Computed values

compound; space group; theory; remark; calculated band gap [eV]
Na3CeY2S6; C2/m; DFT-HSE06; -; 2.91
Cl1 Ho1 S1; Pmmn; DFT-HSE06; 4f levels left out; 3.82